Computed values

1. ordered Ga<sub>0.5</sub>Al<sub>0.5</sub>P<sub>0.875</sub>As<sub>0.125</sub> (space group R3m), neutral Ga-site vacancy (V<sub>Ga</sub>) (site 3 of 4), 48-atom cell: r2SCAN meta-GGA maximum local spin moment 0.365 Bohr magnetons
2. AlWBa<sub>2</sub>O<sub>6</sub> (space group Fm-3m), Ga-on-Al substitution (Ga<sub>Al</sub>), 1 in 4: DFT (PBEsol) DOS within ~0.4 eV of E<sub>F</sub> 0.447 states/eV per atom
3. VCl3 (space group R-3): vdW-DF2 DOS within ~0.2 eV of E<sub>F</sub> 0.951 states/eV per atom, spin polarisation near the Fermi level 100 %, maximum local spin moment 1.880 Bohr magnetons
4. 2H-silicon: r2SCAN meta-GGA cell parameter a 3.832 angstrom, unit cell dimension c 6.331 angstrom; vs experimental value: a = 3.8, c = 6.28 Å (Si(IV), hexagonal hP4, 293 K, metastable phase)
5. MoNbTa<sub>2</sub>S<sub>8</sub> (space group Pmm2), Br-on-S substitution (Br<sub>S</sub>) (next to 2 Mo and 1 Ta), 1 in 16: r2SCAN+D3(BJ) cell parameter a 3.300 angstrom, lattice constant b 12.32 angstrom, unit cell dimension c 5.718 angstrom, doped-site bond distance d<sub>avg</sub>, averaged over the 3 nearest neighbours 2.624 angstrom, relative change in volume per atom 1.133 %
6. CdFrP (space group P4/nmm): N12-SX computed electronic band gap 0.85 eV
7. Ruddlesden-Popper Ba2SnO4, Re replacing Sn, 1/5 substitution: r2SCAN+D3(BJ)-ATM (remark: doubtful: differences from other cells or methods may come from unequal k-meshes, smearings or other settings) maximum local spin moment 1.679 Bohr magnetons
8. tungstenite (tungsten disulphide) (space group P6<sub>3</sub>/mmc), La-on-W substitution (La<sub>W</sub>), 1 in 8: rev-vdW-DF2 (remark: doubtful: it includes the strain energy of another functional's geometry) substitution energy 2.86 eV
9. La<sub>4</sub>N<sub>2</sub>O<sub>3</sub> (010) surface (space group C2/m), 7.3 Å film: HSE12 ionization potential (IP) 3.79 eV
10. ordered Ta<sub>0.5</sub>Nb<sub>0.5</sub>SnS<sub>2</sub>Se<sub>2</sub> (space group P-1): r2SCAN+D3(BJ) computed electronic band gap 0.00 eV
11. ordered NaLuSe<sub>0.25</sub>S<sub>1.75</sub> (space group R3m): N12 hole eff. mass (directional harmonic avg.) 0.532 m₀
12. Cu<sub>2</sub>HfSc<sub>3</sub> (110) surface (space group P4/mmm), 4.5 Å film: r2SCAN meta-GGA average distance from each atom to its closest neighbor 2.627 angstrom, film thickness measured between the outermost atomic centers 2.339 angstrom, shortest nearest-neighbor distance 2.564 angstrom